Computed values

With r²SCAN, we obtain for the random-alloy phase of Fe0.733Co0.267Ti2S4 (C2/m, no. 12) (remark: One of its two starts of the spins gave no result, and may have been far lower, so its energies are only upper limits) a formation energy from the elements of -1.3 eV/atom. Calculations on the (10-11) surface of W6Fe7 (R-3m) (ending in half a plane of Fe over 2 Fe) with r²SCAN yield a surface energy γ of 3.1 J m-2. With r²SCAN+rVV10, we obtain for Nb2NiSe2S4 (C2/m) a calculated bandgap of 0.0 eV. With PBE0, we obtain for the vacancy–Mg complex (V_B–Mg_B) in BN (F-43m, no. 216) (remark: Mg_B–v_B(+1) can rearrange into a lower defect; the host may rearrange around Mg_B–v_B(+1); Mg_B–v_B(0) can rearrange into a lower defect; Mg_B–v_B can rearrange into a lower defect) a (+1/0) CTL above the VBM of 0.49 eV.